{"formula": "Ni in place of Si at the Σ = 5 (310) symmetric tilt grain boundary (tilt axis [001]) in fluorite NiSi2", "case": "antisite on the Si sublattice, 1.2 Å from the boundary plane, areal density 1/0.92 nm⁻²", "xc": "r²SCAN", "remark": "not checked against measurements", "energy change on moving the solute from a substitutional site in bulk NiSi2 to the segregation site [eV]": 0.40}
{"formula": "gaseous Hf(OEt)3⁺", "case": "singlet, cation of: triethoxohafnium", "xc": "ωB97X-D3(BJ)", "zero-point energy [eV]": 5.787}
{"formula": "NbCl5 adsorbed on the amorphous HfO2 surface carrying 6.7 OH per square nanometre", "case": "adsorbed as the whole molecule, 0.84 per square nanometre", "xc": "ωB97M-V//r²SCAN+rVV10", "remark": "not checked against measurements; one small patch, and a learned potential made the glass; a bond of the surface opens", "binding energy to the surface (negative if bound) [eV]": -2.46}
{"formula": "rearranged form of amorphous SiO2 with F", "case": "one impact of a neutral 25 eV Ar atom, incidence: normal, impact parameters: 0.56 Å (F, 1.4 Å deep) and 0.92 Å (Si, 2.3 Å deep), slab temperature: 0 K, depth origin: topmost host atom, positive downward", "xc": "r²SCAN molecular dynamics", "remark": "the total energy wasn't well conserved; one trajectory, not a mean; a learned potential made the glass", "kinetic energy of the target slab 67.3 fs into the simulation [eV]": 7.53, "kinetic energy of the target slab 164.5 fs into the simulation [eV]": 9.27, "kinetic energy of the target slab 271 fs into the simulation [eV]": 7.91, "kinetic energy of the target slab 379.7 fs into the simulation [eV]": 5.20, "kinetic energy of the target slab 487.6 fs into the simulation [eV]": 4.16, "kinetic energy of the target slab 529.6 fs into the simulation [eV]": 3.79}
{"formula": "(2H)_O in low-density a-InGaZnO4 (density 4.75 g/cm³)", "case": "no. of sampled sites that can trap electrons: 8, Fermi level position: CBM", "xc": "DD-PBE0", "remark": "a learned potential made the glass; not checked against measurements", "fraction of sites with thermodynamically stable charge state 0 [%]": 88, "fraction of sites with thermodynamically stable charge state +2 [%]": 12}
{"formula": "Hf0.5Zr0.5O2:Ca (Pca2₁, 3.12% cation-site substitution, 1.56% of O sites vacant for charge balance)", "case": "(111)-oriented film at +3% biaxial strain, single Zr16Hf15CaO63 special quasirandom structure", "xc": "LDA", "remark": "not checked against measurements", "tr(ε^S)/3 (static, relative)": 27.5, "static relative permittivity εr along the film normal at constant strain": 26.2, "one third of the trace of the optical dielectric tensor": 5.25, "static relative permittivity εr along the long axis a at constant strain": 22.4, "ε22(0), electronic plus ionic, at fixed strain": 29.6, "static relative permittivity εr along the polar c-axis at constant strain": 30.6}
{"formula": "reaction AlH(acac)* → Al(acac)* + H* on Ru(0001)", "case": "acac: acetylacetonate", "xc": "rev-vdW-DF2", "remark": "this method missed its lab check", "activation energy from the adsorbed reactant [eV]": 0.08}
{"formula": "amorphous In-Zn oxide (In:Zn = 5:1)", "case": "H atom (neighbours In at 1.98 Å (which has 5 O), In at 2.02 Å (5 O); nearest O at 2.46 and 2.52 Å) at interstitial H (charge -1; as H on metal; nearest metals In at 2.0 Å, In at 2.0 Å, In at 2.7 Å, In at 3.1 Å and In at 3.2 Å)", "xc": "r²SCAN", "remark": "such values missed their lab check, which had only other elements; a learned potential made the glass; usually not the lowest form at this charge; includes a lasting rearrangement of the glass", "quadrupolar coupling C_Q(²H) [MHz]": 0.042, "quadrupolar asymmetry": 0.09}
{"formula": "H⁻ formation from gaseous WH2Cl4 by electron-induced ion-pair dissociation, leaving WHCl4⁺", "xc": "CCSD(T)//ωB97X-D3(BJ)", "remark": "not checked against measurements", "thermochemical threshold at 0 K [eV]": 9.45}
{"formula": "isolated neutral Br–Tc diatomic system", "case": "lowest-lying state found, classical elastic scattering, repulsive part of the interaction, vs. relative kinetic energy", "xc": "scalar-relativistic MP2", "remark": "not checked against measurements", "momentum-transport cross section for collisions at 100 eV [Å²]": 4.59, "momentum-transport cross section for collisions at 300 eV [Å²]": 2.95, "momentum-transport cross section for collisions at 1000 eV [Å²]": 1.59, "momentum-transport cross section for collisions at 3000 eV [Å²]": 0.835}
{"formula": "amorphous multicomponent oxide with In, Ga and Zn cations in a mole ratio of 1:2:1", "case": "O atom (bonded to 1 In and 2 Zn; 2.78 Å from the defect) at an O vacancy holding one H (charge +1; as H on metal; the missing O was bonded to 1 Ga and 3 Zn; nearest metals Zn at 1.7 Å, Zn at 1.9 Å, Zn at 2.1 Å, Ga at 2.7 Å and In at 3.5 Å)", "xc": "r²SCAN", "remark": "such values missed their lab check; a learned potential made the glass", "C_Q(¹⁷O) [MHz]": 4.79, "quadrupolar asymmetry": 0.23}
{"formula": "gaseous SeMe(vinyl)", "case": "name: methyl(vinyl)selenium", "xc": "ωB97M-V without VV10//ωB97X-D3(BJ)", "remark": "not checked against measurements", "α_iso (static, electronic) [Å3]": 10.1}
{"formula": "F on O's site in amorphous In-Ga oxide (In:Ga = 1:5)", "case": "at an O site originally bonded to Ga at 1.83 Å, Ga at 1.85 Å, In at 2.13 Å", "xc": "HISS", "remark": "a learned potential made the glass; not checked against measurements; one site in one model; the ion has left its site, so it's more like an interstitial near a neutral vacancy", "(1+/1-) transition level below the conduction band [eV]": 0.08}
{"formula": "pyrite-type CuS2", "case": "at the r2SCAN equilibrium geometry", "xc": "r²SCAN + Boltzmann transport with a constant mean free path", "remark": "not checked against measurements", "three-axis average of the transverse orbital MR at a field-mean free path product of 100 T nm [%]": 0.62, "three-axis average of the transverse orbital MR at a field-mean free path product of 1000 T nm [%]": 18, "orbital Δρ/ρ (B ∥ I, three-axis average, Bℓ = 100 T nm) [%]": 0.19, "orbital Δρ/ρ (B ∥ I, three-axis average, Bℓ = 1000 T nm) [%]": 2.8}
{"formula": "elementary step SiH2Br2* + * → SiHBr2* + H* on Mo(321)", "xc": "harmonic transition-state theory on RPBE//rev-vdW-DF2", "remark": "the path may rise further; it probably has a faster way to split; only an estimate, as no saddle converged; a reactant or product has no intact minimum", "log₁₀ of the forward rate constant kf (s⁻¹) at 200 °C": 10.4, "log₁₀ of the forward rate constant kf (s⁻¹) at 300 °C": 10.8, "log₁₀ of the forward rate constant kf (s⁻¹) at 400 °C": 11.1, "reactive sticking coefficient at 300 °C (log10)": -5.5}
{"formula": "Ni2HfSi2", "sg": "No. 139", "case": "at the r2SCAN equilibrium geometry", "xc": "HSE", "a-axis ρ₀λ figure of merit in the constant-mean-free-path approximation [×10⁻¹⁶ Ω m²]": 12.0, "ρ₀λ product along c (constant mean free path approximation) [×10⁻¹⁶ Ω m²]": 7.18, "constant-mean-free-path ρλ (harmonic mean over the three principal axes) [×10⁻¹⁶ Ω m²]": 9.82}
{"formula": "the (1 1 10)[1-10] symmetric tilt grain boundary in C11b MoSi2", "xc": "GGA-PBEsol", "remark": "not checked against measurements", "GB energy [J m⁻²]": 2.220}
{"formula": "the aqueous conversion of [Ti(NH3)(OH)4] (trigonal bipyramidal, singlet) to [TiO(NH3)(OH)2] (tetrahedral, singlet)", "case": "balanced by liquid water", "xc": "PBE0-D3(BJ)/SMD//B3LYP-D4 with no outer waters", "remark": "not checked against measurements", "standard-state Gibbs free energy change (25 °C) [kJ mol⁻¹]": 12.1}
{"formula": "rearranged OH-terminated amorphous Al2O3 with 5.4 OH/nm² replaced by F", "case": "1.11 nm² supercell", "xc": "r²SCAN+rVV10", "remark": "a rebuilt layer, which a real surface needn't reach; one patch of a glass that a learned potential made", "back-bond scission count per cell": 1}
{"formula": "ZrHfO4", "sg": "No. 2", "case": "C atom occupying an O lattice site (C(O)), at the 2i position of the ordered alloy, a site surrounded by 1 Hf, 2 Zr and 1 O atoms at 2.20 Å on average", "xc": "DD-RSH-CAM", "E_ZPL (electron capture, initial charge +4) [eV]": 3.26, "dFC (electron capture, initial charge state +4) [eV]": 1.26, "mean energy of the phonons coupled to electron capture by a center of charge +4 [meV]": 98, "Huang–Rhys factor (lower bound) for electron capture in the +4 charge state": 12.8, "configuration-coordinate crossing-point barrier for electron capture by the +4 charge state [eV]": 0.80, "emission peak energy for radiative electron capture in charge state +4 [eV]": 2.00}
{"formula": "[Bi(OH)3(H2O)] species in an aqueous medium", "case": "disphenoidal geometry, multiplicity 1", "xc": "B3LYP-D4/C-PCM with 12 explicit outer waters", "average Bi–OH bond length [angstrom]": 2.154, "d_avg(Bi–OH₂) [angstrom]": 2.940, "H-bond count with outer waters (solute as donor)": 4, "number of H-bonds accepted from outer-shell waters": 5}
{"formula": "δ-Al3Pd2", "xc": "r²SCAN", "remark": "not checked against measurements", "ballistic-limit conductance per cross-sectional area, current crossing the (0001) plane [×10¹⁵ S/m²]": 0.433, "ballistic-limit conductance per cross-sectional area, current crossing the (10-10) plane [×10¹⁵ S/m²]": 0.551, "ballistic-limit conductance per cross-sectional area, current crossing the (11-20) plane [×10¹⁵ S/m²]": 0.543, "ballistic-limit conductance per cross-sectional area, current crossing the (10-11) plane [×10¹⁵ S/m²]": 0.522, "direction-averaged specific Sharvin conductance [×10¹⁵ S/m²]": 0.514}
{"formula": "clean Si(001)-2×1 with rebonded SB steps", "case": "reaction SiH3CH3(g) → SiH2CH3* + H* (dissociative adsorption) at two neighbouring rebonded atoms at a step's foot (bare Si and bare Si), 4.73 nm² cell", "xc": "HSE06-D3(BJ)//r²SCAN+rVV10", "remark": "r2SCAN+rVV10 missed its lab check on barriers; other bonds change too; the steps were kept buckled, though a level form with spins is lower in some methods", "ΔE‡ (from the adsorbed state) [eV]": 0.36}
{"formula": "perovskite LaScO3", "case": "(001) film at +3% biaxial strain, space group P21/m, pseudocubic axes a ≤ b, single domain at 0 K and fixed strain", "xc": "GGA-PBEsol", "remark": "not checked against measurements", "Tr(ε_static)/3": 39.4, "static εr perpendicular to the film surface": 29.2, "static relative permittivity along the a axis": 43.9, "static permittivity in the b direction": 45.2, "static εr along c": 29.1}
{"formula": "zinc-blende GaSb", "case": "H atom occupying a Sb lattice site (H(Sb)), relaxed off-site H, interstitial–vacancy-like configuration, defect charge -2", "xc": "PBEsol (partly with r²SCAN force constants) + T-matrix", "remark": "not checked against measurements; the defect's scattering is probably a little low; a weak resonance can come from the cell's size; from a small supercell, whose images affect the defect strongly; the host's gap nearly or wholly closes in this functional; rough, as an atom is too loosely held to be harmonic", "resonant frequency of phonon–defect scattering [THz]": 0.53}
{"formula": "gaseous SiFCl2", "case": "name: dichlorofluorosilyl radical", "xc": "ωB97M-V//ωB97X-D3(BJ)", "cation relaxation energy (E_relaxed − E_neutral geometry) [eV]": -1.38, "E(anion, optimized) − E(anion, neutral geometry) [eV]": -1.01}
{"formula": "4H-SiC(0001), with one OH on each top Si atom", "case": "etch step (*C)3Si(OH) + HBr(g) → (*C)3SiBr + H2O(g) (HBr replacing OH), 0.98 nm² cell", "xc": "HSE06-D3(BJ)//r²SCAN+rVV10 with a ωB97M-V cluster correction", "remark": "r2SCAN+rVV10 missed its lab check on barriers; a higher saddle may lie on the way; on the hexagonally stacked one of this polytype's two terraces; the saddle covers only a later part of the step; the saddle covers only part of the step; the saddle may be that of another motion", "Ea,rev (from adsorbed products) [eV]": 2.35}
{"formula": "amorphous multicomponent oxide with In, Ga and Zn cations in a mole ratio of 2:1:1", "case": "Zn atom (bonded to 4 O; 2.71 Å from the defect) at interstitial H (charge -1; as a hydroxyl; nearest metals In at 2.6 Å, Zn at 2.6 Å, In at 2.6 Å, In at 2.6 Å and Zn at 2.7 Å)", "xc": "r²SCAN", "remark": "such values missed their lab check; a learned potential made the glass; it may ionize in a larger cell; metals trap two of the electrons, and in HSE06 such forms are almost never as stable as charge +1", "C_Q (e²qQ/h) of ⁶⁷Zn [MHz]": 17.8, "quadrupolar asymmetry": 0.71}
{"formula": "polar orthorhombic (Pca21) Hf0.5Zr0.5O2 with N on 1.56% of the anion sites and F on 1.56% of the anion sites", "case": "stress-free, one quasi-random Hf16Zr16O62NF cell, single domain, axis 1 the long one and 3 along the polarization as counted from fluorite", "xc": "r²SCAN", "remark": "not checked against measurements", "stiffness coefficient C44 [GPa]": 90, "stiffness coefficient C55 [GPa]": 88, "stiffness coefficient C66 [GPa]": 126}
{"formula": "TiN(111)/m-HfO2(001)/TiN(111) stack with an interstitial O", "case": "sheet concentration of 6.3×10¹³ cm⁻² in monoclinic-phase HfO2, located 7.2 Å from the electrode's outer atomic plane at interface 1", "xc": "HSE", "remark": "one site in one model; the defect moves or rebonds away from this site", "Bader charge transfer from defect to electrode, in electrons gained by the electrode": -0.41, "nearest-neighbor distance of the O atom, to Hf [angstrom]": 2.06, "qB(O), the net Bader charge [e]": -1.37}
{"formula": "Al3Ni2", "sg": "No. 164", "case": "Ni–vacancy pair on the Al sublattice", "xc": "r²SCAN", "remark": "not checked against measurements; its lowest form is Ni vacancy plus 2 × Ni on Al's site; a lower path may exist", "ΔVm for basal-plane hops [Å3]": 5.9, "harmonic TST attempt frequency (Vineyard) for basal-plane hops [THz]": 0.35, "modulus of the saddle-point imaginary phonon frequency for migration perpendicular to the c axis [THz]": 3.0}
{"formula": "interstitial B inside the layer in free-standing monolayer 2H-MoS2", "xc": "rev-vdW-DF2", "remark": "the same atoms are lower as another defect; not checked against measurements", "binding energy of the free neutral atom to the sheet (positive if bound) [eV]": 2.60}